r2SCAN predicts that the O_i–P_Ru defect pair in Ru in P6₃/mmc, No. 194 (96-site supercell, pair distance 1.66 Å, no shared host neighbors, O coordinated to 3 Ru) has a displacement of P off the lattice site of 0.65 Å.